Li4RhH4F (space group I4/m, tetragonal) was studied in r²SCAN+rVV10, where its volume equals 10.0 Å³ per atom.